Crystal	Symmetry	Case	Functional	Result
zircon-type ZrSiO₄	-	point defect Ag_Zr, sublattice concentration 1/6	DFT (r2SCAN)	a 6.616 Å; length of lattice vector c 6.053 Å; ⟨d⟩ from the doped site to its 8 NNs 2.310 Å; relative change in volume per atom 0.849 %
MgFe₆P₄	P6̄m2	point defect Zn_Fe (11-fold site), with 8.33% zinc	PBEsol+DMFT	largest paramagnetic-state d-shell local moment at long times 0.941 μB; largest unscreened (instantaneous) d-shell local moment 1.931 μB
Hf₄Ti₃CN₆	R3m	-	SG4	N(E) within ~0.4 eV of E_F 0.343 states/eV per atom
rutile VO₂	P4₂/mnm	-	DFT (LDA)	N(E) within ~0.4 eV of E_F 0.657 states/eV per atom; spin polarization P close to the Fermi level 48.93 %; largest on-site spin moment 0.722 μB
TiSi(010) surface	Cmcm	film thickness 14.0 Å	vdW-DF2	N(E) within ~0.2 eV of E_F 0.837 states/eV per atom
CoPd₃(100) surface	I4/mmm	film thickness 5.7 Å	DFT (LDA)	work function φ 5.25 eV
Mg₄Sn₃(100) surface	Immm	film thickness 4.9 Å	HSEsol	calculated energy band gap 0.00 eV
Ir₄Cu₃Ni	Fmm2	-	DFT (LDA)	calculated energy band gap 0.00 eV